TiIn2C (titanium indium carbide) [P3m1] / DFT-r2SCAN / net magnetic moment μ 0.0 μB/atom
iron tetrafluoride (FeF4) [P2_12_12] / DFT-r2SCAN / calculated direct band gap 1.95 eV
Ca(BrO3)2 [P-3] / r²SCAN+rVV10 / K0 34 GPa
Fe3CoB3 (iron cobalt boride) [I-4m2] / DFT-r2SCAN / V/N 9 A^3/atom